Simulation summary

Q: What does PBEsol give for the (101̄0) NiSrSi₂ surface [R3̄m, rhombohedral] (film 5.6 angstroms in thickness)?
A: The WF is 3.45 eV.

Q: What does r²SCAN give for the (100) ordered Ta₀.₅Nb₀.₅W₀.₅Mo₁.₅ surface [P2₁/m, monoclinic] (film 13.5 angstroms in thickness)?
A: The WF is 4.55 eV.

Task: estimate the HSE06 result for As on the Te site in a sheet of MoSeTe (1 out of 12) (remark: doubtful).
Answer: WF 5.19 eV

Q: What does r²SCAN give for the (001) surface of Mg2YPd [Cmcm] (16.5 Å film)?
A: The WF is 3.28 eV.

Q: What does OFR2 give for the (001) surface of TiCoP [Pnma] (13.5 Å film)?
A: The WF is 3.66 eV.

Q: What does HSE06 give for the (112̄0) Al₄Cu₃ surface [R3m, rhombohedral] (film 4.1 angstroms in thickness) (remark: doubtful: the cells may differ in a second way, such as a distortion that only some of them made, so their differences needn't come from the stated change)?
A: The WF is 4.48 eV.

Task: estimate the PBEsol result for a (311) slab of Sn₂Ir (approx. thickness 8 Å, Ga instead of the outermost Sn).
Answer: WF 4.58 eV

Task: estimate the mBEEF result for the (10-11) surface of Mg6PtAg2 [P-3m1] (14.7 Å film).
Answer: WF 3.52 eV

Task: estimate the HSE06 result for the (110) surface of HfZrAg [I4mm] (6.8 Å film).
Answer: WF 3.72 eV

Q: What does LDA give for the (001) surface of ScAu3 [Pmmn] (10.0 Å film)?
A: The WF is 4.82 eV.

Q: What does PBEsol give for a (010) slab of La₂C₂O (approximately 9 Å thick, indexed in the ordered unit cell, with Si on the outermost C sites)?
A: The WF is 3.32 eV.

Task: estimate the PBEsol result for the (101̄0) CoTi₆S₂ surface [P6̄2m, hexagonal] (film 11.6 angstroms in thickness).
Answer: WF 3.66 eV

Task: estimate the HISS+SOC result for the (110) surface of TiPd2In [Fm-3m] (9.0 Å film).
Answer: WF 4.19 eV

Q: What does r²SCAN give for the (110) AuPtScMg surface [F4̄3m, cubic] (film 4.6 angstroms in thickness)?
A: The WF is 3.76 eV.

Task: estimate the revTPSS result for Sb on the Sn site in a sheet of ordered Sn₀.₅Ge₀.₅Se₂ (1 out of 4).
Answer: WF 5.53 eV

Task: estimate the MS0 result for a (010) film of AgIn5 (about 13 Å thick, with Cd for the outermost In).
Answer: WF 4.09 eV